| crystal | symmetry | case | expt. | method | remark | EA [eV] |
|---|---|---|---|---|---|---|
| tetragonal InAgSe₂ | P4/nmm, no. 129 | (1 0 0) facet, film thickness 3.9 Å | - | r²SCAN | - | 4.43 |
| Si2CN4 | Aea2 | (100) surface, 5.5 Å film | - | PBE0@PBE | - | 2.00 |
| HfNiSi | F-43m | (110) surface, 8.1 Å film | - | rev-vdW-DF2 | - | 4.10 |
| rhombohedral Sn₂Si₃C₂Ge₃ | R3m, no. 160 | (112̄0) facet, film thickness 3.7 Å | - | LDA | - | 4.55 |
| InGaN2 | R3m | (11-20) surface, 6.8 Å film | - | HSE06@PBE | - | 4.52 |
| trigonal InAlGaP₃ | P3m1, no. 156 | (112̄0) facet, film thickness 5.9 Å | - | r2SCAN+D3(BJ)-ATM | - | 4.79 |
| 2H-Si | - | (112̄0) facet, H-capped slab of thickness 5.7 Å | - | PBEsol | - | 3.11 |
| SnGeSSe | Pm | sheet, 1 layer | - | LDA | doubtful | 3.40 |
| ZrHf₂S₂Se₄ | - | two-dimensional crystal | - | PBE | - | 5.08 |
| alpha-KHF2 | I4/mcm | (100) surface, 14.0 Å film | - | LDA | - | 1.71 |
| SnSb₂Se₂Te₂ | - | two-dimensional crystal | - | PBE | doubtful | 4.77 |
| monoclinic AuNaO₂ | C2/m, no. 12 | (1 0 0) facet, film thickness 11.9 Å | - | PBE+D4 | - | 4.70 |
| rhombohedral CaBaF₄ | R3̄m, no. 166 | (112̄0) facet, film thickness 8.4 Å | - | PBE+D3(BJ) | - | 0.94 |
| monoclinic SnGeBi₄Se₈ | Cm, no. 8 | two-dimensional crystal, 1-layer | - | r2SCAN+D3(BJ) | doubtful | 5.66 |
| CuPt-type AlInP₂ | - | (112̄0) facet, film thickness 8.1 Å | - | HSE06@PBE | - | 3.77 |
| beta-Si₃N₄ | - | (0001) facet, film thickness 5.9 Å | Si3N4 (amorphous): electron affinity 2.1 eV | PBEsol | - | 3.90 |
| WS2 | - | neutral S vacancy in a sheet, 36-atom cell | - | LDA | - | 4.58 |
| Mo3SSe4Te | Cm | sheet, 2 layers | - | r2SCAN+rVV10 | doubtful | 4.54 |
| ZnSe | - | (110) film, about 8 Å thick, with Te for the outermost Se | - | HSE06 | - | 2.94 |
| rhombohedral HgZnSTe | R3m, no. 160 | (112̄0) facet, film thickness 8.6 Å | - | PBE+D3 | - | 4.01 |
| orthorhombic CoMgO₂ | Pmn2₁, no. 31 | (1 0 0) facet, film thickness 9.8 Å | - | PBE | not the ground state | 3.65 |
| YScO3 | R3c | (11-20) surface, 11.1 Å film | - | PBEsol | - | 2.22 |
| trigonal ScInN₂ | P3m1, no. 156 | (112̄0) facet, film thickness 7.1 Å | - | PBEsol | - | 3.30 |
| GeSe | - | two-dimensional crystal | - | PBEsol | - | 3.42 |